Within MS-PBEl, TaMo6 (I4/mmm) (remark: doubtful: it includes the strain energy of another functional's geometry) is found to have an E_f of -0.08 eV/atom. PtPd5 (010) (#12) (8.2 Å slab) was studied in optB86b-vdW (remark: doubtful: it includes the strain energy of another functional's geometry), where its specific surface energy equals 2.04 J/m². Ca4PdAu2Ag (#166) was studied in DFT (r2SCAN), where its lattice constant a equals 5.095 Å and its length of lattice vector c equals 24.88 Å. Al4Te5S (#8) was studied in PET-OMat-S (machine-learned potential), where its E_f equals -0.54 eV/atom. RbMgSbBr6 (11-20) (#149) (14.1 Å slab) was studied in hybrid DFT (HSE06), where its theoretical direct band gap equals 3.734 eV. A 2D form of Mg2CoBr6 (#162) (1-layer slab) was studied in BEEF-vdW, where its electron affinity equals 5.97 eV. An As-on-N substitution (AsN) (next to 4 Al) in Ga2Al3N4P (#119) (dopant: As, 25%) was studied in DFT (r2SCAN), where its theoretical energy separation between the highest filled and lowest empty states equals 0.000 eV. Within DFT (LDA), Y3CBi (P63/mmc) is found to have a D(E) averaged from about 0.2 eV below to about 0.2 eV above EF of 1.091 states/eV per atom. Within DFT-PBEsol, In substituting for Al in BaSrPdAl (R3m) (1 in 7) is found to have a substitution energy E_sub of -0.10 eV. A neutral Zn-on-Mg antisite (4-fold site) in Mg5Zn4Al4 (P-1) (26-atom cell, from the pure elements) was studied in DFT (LDA) (remark: doubtful: it includes the strain energy of another functional's geometry), where its E_f equals 0.19 eV. SnGeN2 (#46) was studied in DFT (r2SCAN), where its volume per atom equals 13.9 Å³ per atom. Sr5Si4 (010) (#12) (4.8 Å slab) was studied in MACE-MPA-0 (machine-learned potential), where its specific surface energy equals 0.55 J/m². The (11-20) surface of InBP2 (P3m1) (7.2 Å film) was studied in DFT-PBEsol, where its E_vac − E_VBM equals 5.02 eV. Within DFT (r2SCAN), LaGa4Al (Cmcm) is found to have an E_f of -0.36 eV/atom. Sb4In2Se3S5Cl2 (#1) was studied in DFT-PBEsol, where its enthalpy of mixing ΔH_mix from the C2/m end members Sb2InSe4Cl and Sb2InS4Cl equals 8.070 meV/atom. Within DFT (r2SCAN), Bi2Sb2Te3 (11-20) (#166) (6.6 Å slab) is found to have a specific surface energy of 0.37 J/m². Within rev-vdW-DF2, a sheet of 1T-TaS2 (P-3m1) (3 layers) is found to have a cleavage energy Ecl of 0.44 J/m². Mn6AlGa (#123) was studied in DFT (LDA), where its total magnetic moment per atom equals 0.57 Bohr magnetons per atom. Within vdW-DF2, Ir2B3 (10-10) (#194) (8.0 Å slab) is found to have a D(E) averaged from about 0.2 eV below to about 0.2 eV above EF of 0.246 states/eV per atom. Within hybrid DFT (HSE06), Mg2Nb2O7 (110) (#12) (15.5 Å slab) is found to have an electron affinity of 3.67 eV. Within BLYP, a (110) film of Zr2TaFe (about 9 Å thick, with Mn for the outermost Fe) is found to have a work function Φ of 3.04 eV. NiPbF6 (#148) was studied in DFT-PBEsol, where its largest on-site spin moment equals 1.636 μB. Within r2SCAN-L, LaYNiCu (#38) (remark: doubtful) is found to have an avg. Fermi velocity vF of 3.021 10⁵ m/s. Within DFT (r2SCAN), Ir at a substitutional site (IrAl) in Al (#71) (1 of 48 replaced) (remark: doubtful) is found to have a substitution energy E_sub of -2.16 eV.